When AsHfSbZr (space group P$\bar{3}$m1) is calculated with r²SCAN, the L* is 73, the colour parameter a* is 0.00, the b* (CIELAB color) is 0.00 and the C* (CIELAB color) is 0.00. We ran r²SCAN on Y2Au6Si3 (space group P-62m) and found that its L* is 75, its colour parameter a* is 7, its b* (CIELAB color) is 10 and its C* (CIELAB color) is 12.